O at the Rh/β-Si3N4 coincidence phase boundary, (111) plane of Rh against (0001) plane of β-Si3N4 (solute at an Rh site, 0.3 Å from the interface plane, 1.56 nm² of interface per solute atom, matching 25:3 surface unit cells, rotated 30°, Si3N4 at 2% and 2% strain) was studied in r²SCAN (remark: not checked against measurements; an idealized interface, with no sites tried inside the Si3N4; the solute relaxes over 1 Å off that site), where its segregation energy from interstitial solution in bulk rhodium (negative when the solute is bound) equals -2.30 eV.